{"compound": "trigonal Ti₅S₂Se₆Te₂", "space_group": "P3m1, No. 156", "system": "+1% (0001) biaxial strain", "method": "r2SCAN+SOC", "density of electronic states g(E) within roughly 0.4 eV on either side of the Fermi level [states/eV per atom]": 0.393}
{"compound": "trigonal Pt₃NbSe₂Te₆", "space_group": "P3m1, No. 156", "method": "r2SCAN+SOC", "density of electronic states g(E) within roughly 0.4 eV on either side of the Fermi level [states/eV per atom]": 0.540}
{"compound": "La6CuAuGa4", "space_group": "I4/mmm", "method": "r2SCAN+SOC", "density of electronic states g(E) within roughly 0.4 eV on either side of the Fermi level [states/eV per atom]": 0.773}
{"compound": "CsRbH2Po2", "space_group": "Amm2", "method": "r2SCAN+SOC", "density of electronic states g(E) within roughly 0.4 eV on either side of the Fermi level [states/eV per atom]": 0.300}
{"compound": "orthorhombic SrPd₂Pt₂Ag", "space_group": "Imm2, No. 44", "method": "GAM", "density of electronic states g(E) within roughly 0.4 eV on either side of the Fermi level [states/eV per atom]": 0.633, "frequency of the highest optical mode at Γ in the computed cell [cm^-1]": 210.0}
{"compound": "CoNb", "space_group": "P4/mmm", "method": "hybrid DFT (HSE06)", "density of electronic states g(E) within roughly 0.4 eV on either side of the Fermi level [states/eV per atom]": 0.801, "frequency of the highest optical mode at Γ in the computed cell [cm^-1]": 280.9}
{"compound": "trigonal Hf₂Ti₃NbN₆", "space_group": "P3̄m1, No. 164", "method": "r2SCAN+rVV10", "density of electronic states g(E) within roughly 0.4 eV on either side of the Fermi level [states/eV per atom]": 0.400}
{"compound": "trigonal ZrMo₃Se₂Te₆", "space_group": "P3m1, No. 156", "method": "r2SCAN+rVV10", "density of electronic states g(E) within roughly 0.4 eV on either side of the Fermi level [states/eV per atom]": 0.240}
{"compound": "Nb6Al2InC3", "space_group": "Cm", "method": "BEEF-vdW", "density of electronic states g(E) within roughly 0.4 eV on either side of the Fermi level [states/eV per atom]": 0.382, "enthalpy of mixing ΔH_mix from the R3m end members Nb₂InC and Nb₂AlC [meV/atom]": 12.49}
{"compound": "monoclinic Ta₆C₅", "space_group": "C2/m, No. 12", "system": "-1% (001) biaxial strain", "method": "DFT-PBEsol", "density of electronic states g(E) within roughly 0.4 eV on either side of the Fermi level [states/eV per atom]": 0.314, "strain energy [meV/atom]": 3.949, "mean in-plane stress (negative in compression) [GPa]": -5.526}
{"compound": "Co2ZnGe", "space_group": "Cmmm", "method": "rMS-RPBEl", "density of electronic states g(E) within roughly 0.4 eV on either side of the Fermi level [states/eV per atom]": 0.602}
{"compound": "TaTi2Mo9", "space_group": "Immm", "method": "DFT (LDA)", "density of electronic states g(E) within roughly 0.4 eV on either side of the Fermi level [states/eV per atom]": 0.633}
{"compound": "orthorhombic BaAu₂ZnIn", "space_group": "F222, No. 22", "method": "HSE12s", "density of electronic states g(E) within roughly 0.4 eV on either side of the Fermi level [states/eV per atom]": 0.470}
{"compound": "orthorhombic Ta₂NbN₃", "space_group": "Ima2, No. 46", "method": "revTPSS", "density of electronic states g(E) within roughly 0.4 eV on either side of the Fermi level [states/eV per atom]": 0.128}
{"compound": "cubic Pb (elemental lead)", "space_group": "Fm3̄m, No. 225", "method": "DFT (LDA)", "density of electronic states g(E) within roughly 0.4 eV on either side of the Fermi level [states/eV per atom]": 0.472, "Hill-averaged shear modulus GH [GPa]": 12.85, "aggregate Young's modulus Y (VRH) [GPa]": 35.64, "stiffness matrix element C11 [GPa]": 60.35, "stiffness matrix element C12 [GPa]": 48.54, "stiffness matrix element C44 [GPa]": 21.47, "expt.": "shear modulus 5.5 GPa (typical value), Young's modulus 16 GPa (thin rod), C11 49.5 GPa (single crystal, 298 K, adiabatic), C12 39.2 GPa (fcc, 298 K), C44 14 GPa (fcc, single crystal)"}
{"compound": "tetragonal Y₆InAgZn₄", "space_group": "I4/mmm, No. 139", "method": "hybrid DFT (HSE06)", "density of electronic states g(E) within roughly 0.4 eV on either side of the Fermi level [states/eV per atom]": 0.597, "frequency of the highest optical mode at Γ in the computed cell [cm^-1]": 175.6}
{"compound": "Zr4P2SeS3", "space_group": "Pm", "method": "DFT (LDA)", "density of electronic states g(E) within roughly 0.4 eV on either side of the Fermi level [states/eV per atom]": 0.339}
{"compound": "rhombohedral Ag₈TeF₆", "space_group": "R3̄, No. 148", "method": "DFT (LDA)", "density of electronic states g(E) within roughly 0.4 eV on either side of the Fermi level [states/eV per atom]": 0.174}
{"compound": "monoclinic V₃Zn₆Al₂Ga", "space_group": "C2/m, No. 12", "system": "under 4 GPa pressure", "method": "r2SCAN+D3(BJ)", "density of electronic states g(E) within roughly 0.4 eV on either side of the Fermi level [states/eV per atom]": 0.313}
{"compound": "tetragonal La₃Zn₂", "space_group": "I4/mmm, No. 139", "method": "r2SCAN+SOC", "density of electronic states g(E) within roughly 0.4 eV on either side of the Fermi level [states/eV per atom]": 0.992}
{"compound": "monoclinic Hf₄AsPTe₄", "space_group": "C2/m, No. 12", "method": "HISS", "density of electronic states g(E) within roughly 0.4 eV on either side of the Fermi level [states/eV per atom]": 0.246}
{"compound": "trigonal MoW₂Ru₉", "space_group": "P3̄m1, No. 164", "method": "mBEEF", "density of electronic states g(E) within roughly 0.4 eV on either side of the Fermi level [states/eV per atom]": 0.841}
{"compound": "monoclinic Y₅ScC₄", "space_group": "C2/m, No. 12", "method": "DFT-PBEsol", "density of electronic states g(E) within roughly 0.4 eV on either side of the Fermi level [states/eV per atom]": 0.472, "Hill-averaged shear modulus GH [GPa]": 29.30, "aggregate Young's modulus Y (VRH) [GPa]": 75.48, "frequency of the highest optical mode at Γ in the computed cell [cm^-1]": 570.5, "enthalpy of mixing ΔH_mix from the P3̄m1 end members Y₃C₂ and Sc₃C₂ [meV/atom]": 26.33, "Poisson's ratio νH in the Hill approximation": 0.288}
{"compound": "tetragonal Mn₆FeCoNi₄", "space_group": "I4/mmm, No. 139", "method": "DFT (r2SCAN)", "density of electronic states g(E) within roughly 0.4 eV on either side of the Fermi level [states/eV per atom]": 0.436, "spin polarization near the Fermi level [%]": 47.84, "maximum site-projected spin moment [Bohr magnetons]": 3.792, "enthalpy of mixing ΔH_mix from the P4/mmm end members Mn₃FeNi₂ and Mn₃CoNi₂ [meV/atom]": 10.73}